Simulation summary

Q: What does Boltzmann equation in r2SCAN+rVV10 give for InBa3As3 [Pnma]?
A: The share of the lattice thermal conductivity that is tunnelling between modes at 300 K by the Boltzmann equation in r2SCAN is 10.00 %, the ratio of the best direction's lattice thermal conductivity to the worst's at 300 K by the Boltzmann equation in r2SCAN is 2.16, the lattice thermal conductivity in its worst direction at 300 K by the Boltzmann equation in r2SCAN is 0.95 W/(m K), the mean width of the phonons, as a share of their frequency, at 300 K by the Boltzmann equation in r2SCAN is 1.80 % and the mean lattice thermal conductivity in r2SCAN with dispersion forces at 300 K is 1.3 W/(m K).

Q: What does r2SCAN give for Bi2Sc3Se [Fddd]?
A: The bulk modulus is 69 GPa.

Task: estimate the PBEsol result for MoSc2 [P4/nmm].
Answer: energy of formation 0.0 eV per atom

Q: What does r2SCAN+rVV10 give for CoSbTe [P2/m]?
A: The shear modulus is 68 GPa and the Young's modulus is 166 GPa.